Relaxed structures from a DFT study of Zn on Hf's site near the interface of amorphous HfO2 on amorphous InGaZnO4

They can include metastable forms and reference structures, such as a clean host or a free molecule. Learned potentials proposed many of the starting structures, and made any amorphous part.

A periodic cell (Ga20Hf39In20O160Zn21, net moment 2 μB), relaxed in r2SCAN:
260
Lattice="11 0 0 0 11 0 0 0 26.3517" pbc="T T T"
O 7.935 1.514 0.222
O 5.998 8.347 0.195
In 1.685 9.33 0.208
O 4.983 0.35 0.51
O 4.333 5.77 0.456
Ga 0.843 4.368 0.694
O 3.416 8.329 0.675
O 10.354 5.604 0.884
In 9.731 2.146 1.043
Zn 5.148 2.269 1.053
O 0.186 7.981 1.136
O 7.598 9.964 1.373
Zn 6.889 7.334 1.576
O 7.18 5.344 1.678
In 4.952 9.587 1.722
In 9.657 9.577 1.813
Zn 7.224 0.727 1.874
In 1.917 1.052 1.906
O 0.77 10.308 1.869
O 0.695 2.833 1.973
O 1.806 5.376 2.001
O 3.601 2.23 2.247
Ga 8.989 5.531 2.228
In 3.621 6.655 2.221
O 8.696 7.485 2.264
O 6.494 2.396 2.514
Ga 0.641 6.809 2.485
O 9.23 0.836 2.694
O 9.21 3.689 2.714
O 5.345 7.775 2.814
O 3.306 10.476 2.795
Zn 2.928 3.856 2.931
Zn 6.234 4.245 3.027
O 1.991 7.847 3.138
O 5.95 10.886 3.282
O 4.509 4.909 3.495
Ga 1.729 9.655 3.547
O 10.426 5.984 3.634
Zn 4.328 0.984 3.672
In 0.084 3.891 3.818
Zn 8.155 2.422 3.897
O 10.229 9.304 3.888
O 1.259 0.614 4.082
O 7.624 6.014 4.52
In 9.079 7.631 4.508
In 10.217 0.351 4.59
O 1.964 4.042 4.614
In 5.752 7.232 4.786
Ga 6.874 10.421 4.789
O 6.777 3.32 5.037
O 3.642 6.824 4.967
O 7.269 8.687 4.999
O 8.188 0.71 5.234
O 10.224 2.624 5.202
O 3.758 1.756 5.352
O 2.107 9.463 5.413
In 3.647 4.817 5.577
Ga 7.26 4.856 5.909
In 2.047 0.64 6.081
Zn 5.433 2.188 6.061
Ga 2.985 8.025 6.139
O 5.953 0.115 6.248
O 5.63 5.628 6.338
O 9.906 7.527 6.463
O 10.986 10.74 6.491
O 4.757 8.475 6.701
Zn 0.375 8.805 6.784
Ga 10.642 3.06 6.947
Ga 7.743 0.986 7.086
O 0.078 4.779 7.417
O 8.343 4.908 7.395
O 1.805 7.449 7.406
Ga 4.894 10.163 7.425
O 1.01 1.928 7.607
O 3.268 4.484 7.59
Ga 9.768 6.113 7.586
O 6.469 2.252 7.69
Zn 5.556 6.986 7.746
O 3.156 10.733 7.702
O 9.197 2.178 7.771
O 8.475 10.591 8.038
Zn 1.738 5.619 8.107
In 10.41 0.398 8.44
O 7.201 7.272 8.692
O 0.611 9.551 8.838
In 7.791 3.475 8.922
O 5.778 10.432 8.98
Zn 2.024 2.286 9.172
O 4.489 6.451 9.244
In 7.557 9.203 9.245
Ga 4.197 4.537 9.27
O 10.27 6.679 9.326
Ga 2.4 10.012 9.261
Zn 5.483 1.369 9.441
O 3.938 2.674 9.564
O 6.092 4.492 9.999
O 3.647 8.921 10.047
O 2.394 5.384 10.105
Ga 10.905 8.344 10.067
O 2.142 0.477 10.287
O 7.147 1.973 10.273
O 10.082 0.929 10.406
Ga 3.148 7.135 10.541
O 9.024 3.97 10.578
In 6.318 6.609 10.567
O 9.276 9.037 10.583
Ga 9.636 5.694 10.778
O 1.339 2.758 10.954
O 1.393 7.895 11.068
O 6.493 8.777 11.074
Ga 4.918 9.804 11.186
O 5.038 0.636 11.304
In 8.291 0.661 11.347
Zn 0.637 0.604 11.562
In 3.384 1.838 11.583
Ga 1.707 4.41 11.645
O 8.184 6.433 11.615
Zn 6.744 3.354 11.697
O 4.527 6.738 11.849
O 0.005 5.214 11.908
O 3.49 3.919 12.161
In 9.86 3.227 12.441
In 8.59 8.442 12.527
O 0.266 9.93 12.553
O 7.905 2.168 12.876
Ga 4.454 5.25 12.891
O 4.293 9.405 12.886
Ga 1.058 8.309 12.961
O 8.008 10.492 12.988
O 6.178 4.537 13.138
O 10.756 1.541 13.188
O 2.618 1.004 13.324
O 2.032 6.687 13.439
O 10.395 7.472 13.367
O 1.164 3.895 13.602
Zn 7.768 5.777 13.715
Zn 5.602 8.355 13.709
O 7.272 7.62 13.858
Zn 10.247 10.701 13.936
O 9.396 4.592 13.979
Hf 0.244 5.717 14.134
Zn 3.264 10.333 14.184
Hf 1.406 2.101 14.479
Hf 7.362 0.955 14.591
O 4.281 5.543 14.722
O 1.86 8.853 14.73
O 5.6 2.242 15.064
Hf 3.03 7.171 15.278
O 8.9 10.851 15.339
Hf 5.659 4.221 15.398
O 0.606 0.291 15.501
O 4.752 8.242 15.475
O 8.38 2.333 15.692
O 7.354 5.144 15.657
O 6.031 10.816 15.71
O 1.67 5.683 15.817
O 2.844 2.605 15.864
O 0.037 2.772 15.924
O 10.213 5.971 15.92
O 3.233 10.774 16.077
Hf 9.197 4.234 16.183
Hf 9.926 1.13 16.527
Hf 4.509 1.222 16.541
Hf 1.292 9.726 16.702
O 7.552 7.796 16.892
Hf 6.006 9.078 16.947
O 2.419 7.849 17.15
O 10.811 8.222 17.105
O 5.387 4.31 17.338
Hf 0.619 6.387 17.44
Hf 1.756 3.304 17.51
O 10.897 4.304 17.675
O 10.354 10.556 17.759
O 5.888 1.515 18.02
O 8.317 4.563 17.962
O 5.176 7.486 18.028
Hf 6.776 6.074 18.12
Hf 9.014 8.651 18.101
O 9.294 1.91 18.283
O 3.471 2.256 18.281
O 7.559 10.064 18.26
O 2.131 10.235 18.394
O 4.916 10.047 18.472
O 2.127 5.107 18.559
O 1.001 1.92 18.68
Hf 3.541 8.505 19.007
Hf 5.233 3.226 19.165
O 8.153 7.122 19.221
Hf 9.819 3.693 19.293
O 10.604 6.138 19.32
Hf 9.849 0.362 19.627
Hf 6.301 0.24 19.666
Hf 2.597 0.808 19.701
O 5.844 5.279 19.706
O 1.68 7.746 19.697
O 9.998 9.055 19.9
O 6.837 2.502 20.217
O 4.583 1.268 20.374
Hf 1.392 5.737 20.37
O 8.656 4.694 20.557
O 3.033 9.919 20.621
O 8.15 0.045 20.658
O 0.601 0.148 20.662
O 9.778 2.113 20.714
O 0.416 4.018 20.729
O 4.27 7.599 20.662
O 4.167 3.818 20.799
Hf 9.264 6.601 20.923
Hf 0.817 9.089 21.03
O 2.304 1.966 21.407
O 6.009 9.92 21.378
Hf 4.676 5.724 21.574
O 0.159 7.03 21.745
Hf 7.512 3.538 21.789
O 7.924 7.796 21.805
Hf 0.404 2.218 21.888
O 2.549 5.924 21.986
Hf 4.225 9.212 22.247
Hf 4.152 2.332 22.334
O 6.503 5.206 22.3
Hf 7.926 9.747 22.29
O 10.077 9.549 22.547
O 2.107 8.687 22.588
O 4.196 0.231 22.868
O 8.949 5.645 22.855
O 6.204 2.358 22.986
O 8.853 2.83 23.134
O 5.062 7.395 23.079
O 4.163 4.272 23.217
Hf 1.525 6.977 23.444
O 0.588 0.807 23.47
O 0.489 3.401 23.517
Hf 7.233 6.757 23.566
O 8.492 0.213 23.864
O 7.221 8.796 23.98
Hf 9.74 4.396 24.247
O 3.229 2.094 24.279
Hf 10.314 10.43 24.363
O 3.933 9.286 24.516
Hf 7.447 1.922 24.593
O 0.092 6.014 24.582
O 2.932 6.35 24.709
Hf 4.088 0.252 24.887
O 5.858 5.901 24.897
O 0.62 8.618 24.85
O 6.141 0.275 25.024
Hf 1.185 2.052 25.005
Hf 3.954 4.407 25.178
O 8.118 3.771 25.278
O 8.44 6.513 25.261
Hf 4.55 7.452 25.325
Zn 7.348 9.624 25.74
O 5.492 3.201 25.804
O 10.771 0.794 25.927
O 10.693 3.355 25.907
Hf 10.152 7.276 25.851
O 9.372 9.25 25.904
O 2.235 3.686 26.023
O 2.338 0.391 26.095
Zn 6.794 4.803 26.211

A periodic cell (Ga20Hf39In20O160Zn21), relaxed in r2SCAN:
260
Lattice="11 0 0 0 11 0 0 0 26.3517" pbc="T T T"
O 5.966 8.294 0.216
In 1.67 9.307 0.247
O 5.142 0.4 0.26
O 7.883 1.663 0.264
O 4.351 5.714 0.442
O 3.429 8.326 0.646
Ga 0.828 4.402 0.669
O 10.316 5.589 0.858
Zn 5.202 2.394 1.007
In 9.712 2.187 1.051
O 0.171 7.966 1.18
O 7.542 9.933 1.444
Zn 6.889 7.303 1.591
O 7.168 5.299 1.697
In 9.599 9.545 1.85
In 5.106 9.585 1.76
In 1.89 1.087 1.859
O 0.672 2.871 1.94
O 0.778 10.308 1.897
Zn 7.309 0.756 1.972
O 1.805 5.413 1.979
O 3.563 2.298 2.083
Ga 8.99 5.525 2.232
In 3.644 6.658 2.169
O 8.678 7.438 2.296
Ga 0.681 6.852 2.55
O 6.255 2.299 2.624
O 3.389 10.585 2.579
O 9.193 3.703 2.744
O 9.264 0.909 2.752
O 5.346 7.736 2.831
Zn 2.957 3.892 2.893
Zn 6.281 4.184 3.086
O 2.066 7.886 3.135
O 5.899 10.79 3.404
Zn 4.503 1.183 3.539
O 4.544 4.902 3.52
Ga 1.945 9.725 3.48
O 10.461 5.991 3.652
In 0.097 3.897 3.802
O 10.125 9.277 3.904
Zn 8.319 2.389 4.037
O 1.313 0.632 4.058
O 7.626 5.953 4.532
In 9.046 7.591 4.536
In 10.281 0.278 4.593
O 1.977 4.024 4.576
In 5.736 7.15 4.789
Ga 6.878 10.35 4.849
O 3.641 6.779 5.023
O 6.873 3.259 5.066
O 7.236 8.605 5.083
O 10.225 2.623 5.193
O 8.241 0.615 5.285
O 3.832 1.845 5.285
O 2.415 9.582 5.301
In 3.654 4.753 5.582
Ga 7.282 4.814 5.938
In 2.157 0.656 6.031
Zn 5.494 2.146 6.072
Ga 3.01 8.059 6.119
O 6 0.081 6.332
O 5.643 5.557 6.37
O 9.869 7.499 6.497
O 0.091 10.668 6.484
O 4.763 8.438 6.776
Ga 10.662 3.058 6.939
Zn 0.312 8.761 6.875
Ga 7.766 0.933 7.114
O 0.085 4.777 7.432
O 8.356 4.875 7.429
O 1.784 7.492 7.352
Ga 4.91 10.125 7.477
O 1.041 1.919 7.561
O 3.25 4.503 7.607
Ga 9.758 6.093 7.626
O 6.503 2.223 7.718
O 3.188 10.762 7.717
O 9.233 2.148 7.766
Zn 5.577 6.943 7.757
Zn 1.742 5.659 8.092
O 8.518 10.556 8.081
In 10.457 0.392 8.418
O 7.229 7.237 8.709
In 7.826 3.439 8.944
O 0.604 9.533 8.873
O 5.787 10.398 9.05
Zn 2.035 2.288 9.142
Ga 2.397 10.01 9.242
Ga 4.197 4.528 9.279
O 4.525 6.425 9.288
In 7.583 9.165 9.272
Zn 5.517 1.383 9.442
O 10.282 6.689 9.352
O 3.948 2.669 9.542
O 6.111 4.451 10.029
O 3.648 8.898 9.983
O 2.389 5.417 10.111
Ga 10.909 8.352 10.131
O 2.151 0.474 10.272
O 7.197 1.933 10.286
O 10.124 0.916 10.389
O 9.056 3.963 10.582
In 6.343 6.567 10.575
Ga 3.164 7.143 10.564
O 9.272 9.03 10.636
Ga 9.641 5.694 10.79
O 1.353 2.768 10.922
O 1.41 7.901 11.106
O 6.484 8.747 11.095
Ga 4.93 9.836 11.089
O 5.052 0.666 11.295
In 8.357 0.629 11.357
Zn 0.661 0.595 11.562
In 3.383 1.836 11.562
Ga 1.7 4.416 11.634
O 8.191 6.419 11.639
Zn 6.749 3.307 11.709
O 0.005 5.223 11.922
O 4.55 6.74 11.904
O 3.494 3.919 12.125
In 9.866 3.226 12.454
In 8.574 8.43 12.579
O 0.269 9.93 12.554
O 4.216 9.408 12.759
O 7.935 2.153 12.881
Ga 4.463 5.21 12.898
Ga 1.056 8.314 12.986
O 8.061 10.489 13.018
O 6.188 4.51 13.148
O 10.774 1.539 13.179
O 2.63 0.998 13.306
O 10.388 7.473 13.385
Zn 5.493 8.219 13.45
O 2.01 6.665 13.459
O 1.167 3.894 13.585
Zn 7.759 5.774 13.726
O 7.195 7.603 13.851
Zn 10.271 10.707 13.948
O 9.384 4.588 13.993
Hf 0.221 5.703 14.142
Zn 3.284 10.308 14.142
Hf 1.428 2.101 14.463
Hf 7.417 0.957 14.61
O 4.255 5.491 14.725
O 1.847 8.84 14.732
O 5.646 2.239 15.053
Hf 2.986 7.11 15.269
O 4.698 8.203 15.292
Hf 5.673 4.215 15.398
O 8.962 10.869 15.377
O 0.661 0.303 15.501
O 8.42 2.346 15.708
O 7.342 5.191 15.688
O 6.085 10.815 15.701
O 2.875 2.604 15.833
O 1.642 5.628 15.842
O 0.082 2.784 15.922
O 10.192 5.995 15.924
O 3.337 10.726 16.04
Hf 9.188 4.247 16.208
Hf 4.521 1.246 16.513
Hf 9.992 1.144 16.567
Hf 5.847 9.018 16.736
Hf 1.292 9.722 16.699
O 7.52 8.017 16.907
O 2.397 7.841 17.124
O 10.8 8.238 17.128
O 5.372 4.261 17.328
Hf 1.758 3.342 17.469
Hf 0.593 6.393 17.46
O 10.873 4.318 17.664
O 10.473 10.583 17.801
O 5.085 7.385 17.871
O 5.858 1.47 18.019
O 8.294 4.587 17.975
Hf 6.74 6.084 18.128
Hf 9.03 8.725 18.126
O 3.467 2.266 18.245
O 9.313 1.957 18.285
O 2.233 10.248 18.332
O 5.084 9.914 18.46
O 7.942 10.371 18.528
O 1.027 1.958 18.64
O 2.103 5.126 18.562
Hf 3.546 8.484 18.958
Hf 5.21 3.2 19.143
O 8.11 7.156 19.186
Hf 9.808 3.753 19.316
O 10.574 6.111 19.33
Hf 9.655 0.379 19.631
O 1.656 7.749 19.648
Hf 6.304 0.229 19.715
Hf 2.556 0.831 19.659
O 5.826 5.279 19.683
O 9.963 8.944 19.972
O 6.814 2.487 20.193
O 4.548 1.264 20.345
Hf 1.37 5.737 20.384
O 0.504 0.138 20.605
O 8.632 4.737 20.587
O 4.252 7.578 20.601
O 2.999 9.908 20.576
O 9.705 2.156 20.717
O 0.421 4.004 20.724
O 4.137 3.813 20.772
O 8.078 0.157 20.896
Hf 9.234 6.684 20.917
Hf 0.821 9.093 20.974
O 2.266 1.933 21.391
O 5.952 9.891 21.351
Hf 4.666 5.713 21.567
O 0.153 7.049 21.739
Hf 7.505 3.493 21.774
O 7.862 7.829 21.826
Hf 0.362 2.18 21.86
O 2.537 5.951 21.984
Hf 4.193 9.181 22.19
Hf 4.124 2.335 22.298
O 6.496 5.173 22.289
Hf 7.85 9.775 22.398
O 2.066 8.715 22.56
O 9.932 9.568 22.649
O 4.169 0.219 22.821
O 8.955 5.713 22.859
O 6.158 2.331 22.98
O 5.015 7.365 23.018
O 8.802 2.817 23.176
O 4.132 4.273 23.187
O 0.505 0.807 23.47
O 0.451 3.396 23.471
Hf 1.504 7.011 23.451
Hf 7.213 6.756 23.552
O 7.062 8.793 24.035
O 8.339 0.211 24.051
O 3.153 2.082 24.215
Hf 9.733 4.422 24.213
Hf 10.226 10.465 24.428
O 3.891 9.267 24.454
O 0.088 6.018 24.581
Hf 7.377 2.062 24.684
O 2.922 6.357 24.708
Hf 3.942 0.233 24.794
O 5.819 5.909 24.859
O 0.62 8.611 24.869
Hf 1.124 2.082 24.977
Hf 3.93 4.433 25.145
O 8.067 3.915 25.216
O 8.408 6.621 25.267
Hf 4.543 7.48 25.299
O 5.967 0.283 25.368
O 5.509 3.18 25.689
Zn 7.394 9.542 25.817
O 10.658 3.386 25.873
Hf 10.155 7.274 25.869
O 2.296 0.374 26.047
O 10.746 0.838 25.96
O 2.203 3.711 25.971
O 9.401 9.257 25.969
Zn 6.759 4.9 26.218

A periodic cell (Ga20Hf39In20O160Zn21), relaxed in r2SCAN:
260
Lattice="11 0 0 0 11 0 0 0 26.3517" pbc="T T T"
In 1.663 9.309 0.243
O 7.902 1.665 0.274
O 5.997 8.197 0.296
O 4.329 5.769 0.452
Ga 0.836 4.417 0.665
O 3.448 8.377 0.657
O 10.318 5.601 0.859
Zn 5.175 2.513 0.953
In 9.722 2.208 1.06
O 0.174 7.971 1.188
O 7.578 9.916 1.52
O 7.186 5.298 1.733
Zn 6.9 7.296 1.713
In 5.112 9.582 1.784
In 1.883 1.097 1.855
O 0.68 2.886 1.94
In 9.624 9.538 1.88
O 0.791 10.309 1.908
Zn 7.324 0.76 1.976
O 3.554 2.315 2.024
O 1.809 5.423 1.985
Ga 9.012 5.527 2.247
In 3.654 6.673 2.189
O 8.706 7.434 2.345
O 6.202 2.28 2.559
Ga 0.691 6.862 2.56
O 3.404 10.616 2.571
O 9.274 0.935 2.781
O 9.21 3.711 2.758
Zn 2.969 3.901 2.878
O 5.333 7.755 2.893
Zn 6.298 4.152 3.092
O 2.08 7.897 3.141
O 5.902 10.8 3.414
Zn 4.521 1.222 3.502
O 4.56 4.885 3.522
Ga 1.973 9.739 3.481
O 10.487 5.992 3.672
In 0.12 3.904 3.807
O 10.16 9.269 3.931
O 1.329 0.638 4.065
Zn 8.392 2.388 4.078
In 10.303 0.267 4.609
O 1.998 4.004 4.571
O 7.635 5.963 4.565
In 9.062 7.59 4.563
In 5.744 7.151 4.837
Ga 6.892 10.35 4.848
O 6.893 3.249 5.032
O 3.645 6.753 5.04
O 7.253 8.609 5.099
O 10.241 2.629 5.202
O 8.261 0.602 5.304
O 3.853 1.865 5.27
O 2.467 9.592 5.295
In 3.67 4.722 5.585
Ga 7.291 4.796 5.94
In 2.185 0.661 6.031
Zn 5.518 2.127 6.062
Ga 3.016 8.052 6.114
O 6.01 0.072 6.335
O 5.65 5.524 6.388
O 9.874 7.498 6.523
O 0.118 10.662 6.495
O 4.777 8.418 6.779
Zn 0.317 8.756 6.895
Ga 10.675 3.056 6.951
Ga 7.78 0.917 7.127
O 0.095 4.777 7.441
O 8.367 4.857 7.431
O 1.794 7.496 7.357
Ga 4.922 10.11 7.476
O 1.059 1.919 7.56
O 3.254 4.495 7.614
Ga 9.761 6.085 7.64
O 6.52 2.219 7.71
O 3.203 10.756 7.72
O 9.249 2.139 7.774
Zn 5.583 6.919 7.77
Zn 1.754 5.659 8.093
O 8.534 10.546 8.095
In 10.473 0.388 8.425
O 7.236 7.222 8.716
In 7.836 3.429 8.948
O 0.61 9.525 8.884
O 5.797 10.389 9.05
Zn 2.042 2.285 9.147
Ga 2.405 10.004 9.243
Ga 4.202 4.517 9.283
O 4.53 6.413 9.299
In 7.59 9.152 9.277
Zn 5.522 1.374 9.443
O 10.285 6.683 9.364
O 3.957 2.66 9.545
O 6.117 4.44 10.034
O 3.654 8.888 9.981
O 2.39 5.414 10.118
Ga 10.912 8.347 10.142
O 2.154 0.467 10.273
O 7.205 1.919 10.284
O 10.135 0.912 10.395
O 9.055 3.957 10.591
In 6.348 6.556 10.584
Ga 3.166 7.137 10.572
O 9.274 9.023 10.644
Ga 9.643 5.688 10.8
O 1.359 2.763 10.925
O 1.415 7.898 11.115
O 6.486 8.738 11.098
Ga 4.933 9.83 11.087
O 5.056 0.659 11.296
In 8.367 0.622 11.361
Zn 0.669 0.584 11.572
In 3.386 1.828 11.566
Ga 1.702 4.41 11.64
O 8.193 6.413 11.649
Zn 6.756 3.301 11.71
O 0.005 5.214 11.93
O 4.553 6.733 11.912
O 3.496 3.91 12.13
In 9.869 3.222 12.463
In 8.577 8.424 12.588
O 0.261 9.922 12.562
O 4.213 9.402 12.752
O 7.936 2.147 12.883
Ga 4.468 5.198 12.901
Ga 1.052 8.307 12.992
O 8.076 10.486 13.026
O 10.769 1.53 13.182
O 6.194 4.505 13.152
O 2.621 0.988 13.303
O 10.387 7.463 13.391
Zn 5.489 8.207 13.437
O 2.007 6.652 13.461
O 1.163 3.883 13.59
Zn 7.76 5.772 13.736
O 7.192 7.601 13.855
O 9.382 4.583 14.003
Zn 10.257 10.704 13.953
Zn 3.284 10.298 14.139
Hf 0.22 5.695 14.152
Hf 1.423 2.09 14.468
Hf 7.418 0.959 14.616
O 4.255 5.48 14.727
O 1.844 8.832 14.727
O 5.645 2.236 15.053
Hf 2.986 7.097 15.264
O 4.693 8.197 15.278
Hf 5.675 4.209 15.404
O 8.956 10.871 15.393
O 0.649 0.297 15.509
O 8.416 2.346 15.721
O 7.34 5.192 15.698
O 6.08 10.81 15.691
O 2.87 2.599 15.831
O 0.078 2.781 15.928
O 1.641 5.619 15.852
O 10.193 5.994 15.932
O 3.329 10.72 16.035
Hf 9.188 4.247 16.218
Hf 4.514 1.239 16.508
Hf 9.986 1.143 16.587
Hf 5.849 9.011 16.715
Hf 1.281 9.713 16.691
O 7.53 8.032 16.901
O 2.401 7.838 17.11
O 10.798 8.235 17.138
O 5.365 4.253 17.329
Hf 1.749 3.34 17.467
Hf 0.596 6.39 17.476
O 10.866 4.316 17.671
O 5.09 7.375 17.849
O 10.449 10.576 17.821
O 5.846 1.462 18.015
O 8.29 4.589 17.983
Hf 6.737 6.075 18.135
Hf 9.025 8.732 18.131
O 3.457 2.259 18.24
O 9.307 1.962 18.304
O 2.209 10.241 18.326
O 5.076 9.906 18.434
O 1.021 1.951 18.631
O 2.097 5.117 18.568
O 7.935 10.375 18.551
Hf 3.552 8.473 18.924
Hf 5.194 3.192 19.144
O 8.095 7.162 19.19
Hf 9.797 3.769 19.332
O 10.562 6.097 19.342
Hf 2.548 0.832 19.648
O 1.647 7.724 19.595
Hf 6.285 0.222 19.716
Hf 9.62 0.385 19.653
O 5.821 5.267 19.684
O 9.951 8.918 19.991
O 6.799 2.478 20.188
O 4.534 1.259 20.34
Hf 1.362 5.726 20.395
O 2.989 9.894 20.545
O 0.477 0.132 20.605
O 8.625 4.753 20.605
O 4.223 7.556 20.564
O 9.677 2.166 20.741
O 0.422 3.991 20.724
O 4.117 3.804 20.769
O 8.046 0.16 20.925
Hf 9.223 6.722 20.927
Hf 0.85 9.079 20.902
O 5.914 9.879 21.321
O 2.254 1.908 21.389
Hf 4.659 5.71 21.563
O 0.154 7.073 21.728
Hf 7.493 3.485 21.768
O 7.838 7.865 21.843
Hf 0.354 2.167 21.858
O 2.525 5.971 21.991
Hf 4.172 9.152 22.167
Hf 4.109 2.341 22.31
O 6.494 5.167 22.292
O 2.029 8.745 22.521
Hf 7.768 9.808 22.45
O 9.799 9.599 22.736
O 4.195 0.203 22.824
O 8.96 5.752 22.865
O 6.134 2.354 22.989
O 5.021 7.352 22.953
O 8.762 2.847 23.207
O 4.114 4.284 23.182
O 0.438 0.822 23.484
O 0.441 3.401 23.459
Hf 7.195 6.771 23.534
Hf 1.499 7.055 23.457
O 8.215 0.245 24.145
O 6.95 8.801 24.075
O 3.106 2.059 24.18
Hf 9.738 4.442 24.205
O 3.817 9.205 24.375
Hf 10.129 10.519 24.469
O 0.095 6.032 24.578
Hf 7.327 2.164 24.737
O 2.933 6.411 24.706
Hf 3.896 0.187 24.769
O 5.805 5.967 24.848
O 0.609 8.62 24.875
Hf 1.121 2.099 24.966
Hf 3.91 4.526 25.137
O 8.104 3.968 25.268
O 8.399 6.659 25.265
Hf 4.566 7.539 25.318
O 5.552 3.409 25.695
O 5.478 1.08 25.775
O 10.669 3.404 25.869
Hf 10.155 7.284 25.867
Zn 7.378 9.481 25.884
O 10.765 0.855 25.997
O 2.21 3.735 25.958
O 9.389 9.265 25.995
O 2.316 0.367 26.053
O 5.497 10.624 26.105
Zn 6.796 5.033 26.222
